HSE06-D3(BJ) on r2SCAN+rVV10 geometries predicts that a parallel bilayer of BN in Ab Ab stacking (under a vertical pressure of 0.5 GPa, sites lettered from the bottom, anions in capitals) (remark: not checked against measurements; sensitive to the layer spacing, which this method didn't relax) has an energy (enthalpy) relative to Ab Bc stacking of 26.60 meV per unit cell.